Simulation summary

Calculations on randomly placed Al atoms on Rh sites in Rh [Fm-3m] (2.9 per 100 lattice sites) with DFT-PBEsol yield a density of states at the Fermi level of 1.2 states/(eV atom).
With DFT-HSE06, we obtain for P incorporated on the N sublattice in wurtzite gallium nitride [P63mc] (charge +1, spin 1/2, about C1 symmetry, nucleus: Ga with 4 N at 1.92 to 1.97 Å, 4.98 Å from the atom with the most spin) (remark: the isotropic part lacks core polarization) a principal ⁶⁹Ga hyperfine value (smallest in size) of -17.3 MHz, a principal ⁶⁹Ga hyperfine value (middle in size) of -30.2 MHz and a principal ⁶⁹Ga hyperfine value (largest in size) of -31.5 MHz.